Computed values

Co$_{3}$Mn$_{7}$O$_{11}$ (P2$_{1}$, monoclinic) | r²SCAN+U | crystal density: 4.76 g/cm^3 | energy relative to the most stable decomposition products: 95 meV per atom
Rb2Tl2PbO6 (C2/m) | r²SCAN | crystal density: 7.39 g/cm^3 | energy relative to the most stable decomposition products: -8 meV per atom | E$_{coh}$ per atom: 3.42 eV/atom
Y3GeSe2 (Immm) | r²SCAN+rVV10 | crystal density: 5.65 g/cm^3 | energy relative to the most stable decomposition products: -7 meV per atom | E$_{coh}$ per atom: 5.59 eV/atom | N(E$_{F}$): 0.27 per eV per atom
NaFeS2 (Pna21) | r²SCAN | crystal density: 2.58 g/cm^3 | energy relative to the most stable decomposition products: -1 meV per atom | E$_{coh}$ per atom: 3.82 eV/atom
LiGeB6 (Cmce) | r²SCAN | crystal density: 3.32 g/cm^3 | energy relative to the most stable decomposition products: -30 meV per atom | E$_{coh}$ per atom: 5.51 eV/atom
K$_{4}$LiAlO$_{4}$ (Pbca, orthorhombic) | r²SCAN | crystal density: 2.58 g/cm^3 | energy relative to the most stable decomposition products: 48 meV per atom | E$_{coh}$ per atom: 3.95 eV/atom
BaY$_{2}$Si$_{2}$O$_{8}$ (P3, trigonal) | r²SCAN | crystal density: 4.27 g/cm^3 | energy relative to the most stable decomposition products: 120 meV per atom | E$_{coh}$ per atom: 6.62 eV/atom
Ge$_{5}$S$_{18}$ (P2, monoclinic) | optB86b-vdW | crystal density: 2.68 g/cm^3 | energy relative to the most stable decomposition products: 39 meV per atom
BeGaB3O7 (P63mc) | r²SCAN | crystal density: 3.79 g/cm^3 | E$_{coh}$ per atom: 6.21 eV/atom
Cr$_{4}$Ti$_{5}$GeO$_{18}$ (P$\bar{1}$, triclinic) | r²SCAN+U | crystal density: 4.71 g/cm^3 | energy relative to the most stable decomposition products: 20 meV per atom
lithium metavanadate (P2$_{1}$/c, monoclinic) | r²SCAN | crystal density: 2.99 g/cm^3 | energy relative to the most stable decomposition products: -5 meV per atom | E$_{coh}$ per atom: 5.48 eV/atom; vs measured: LiVO3 (C2/c): density = 3.005 g/cm³ (single crystal, Archimedes)
Ca$_{5}$Ga$_{2}$Sb$_{6}$ (Pbam, orthorhombic) | r²SCAN | crystal density: 4.68 g/cm^3 | energy relative to the most stable decomposition products: -11 meV per atom | E$_{coh}$ per atom: 3.33 eV/atom; vs measured: density = 4.7 g/cm³ (orthorhombic, from X-ray cell)
Sc$_{2}$Ir$_{2}$GeSi (Pmc2$_{1}$, orthorhombic) | r²SCAN | crystal density: 9.77 g/cm^3 | energy relative to the most stable decomposition products: 13 meV per atom | E$_{coh}$ per atom: 6.28 eV/atom | N(E$_{F}$): 0.23 per eV per atom
Bi4WMoO12 (P21) | r²SCAN | crystal density: 8.68 g/cm^3 | energy relative to the most stable decomposition products: 1 meV per atom | E$_{coh}$ per atom: 4.95 eV/atom
NaGeB$_{6}$ (Cmcm, orthorhombic) | r²SCAN | crystal density: 3.43 g/cm^3 | energy relative to the most stable decomposition products: 87 meV per atom | E$_{coh}$ per atom: 5.28 eV/atom
RbNaAl$_{2}$(CN$_{2}$)$_{4}$ (P2$_{1}$2$_{1}$2, orthorhombic) | r²SCAN | crystal density: 2.78 g/cm^3 | energy relative to the most stable decomposition products: 40 meV per atom | E$_{coh}$ per atom: 5.43 eV/atom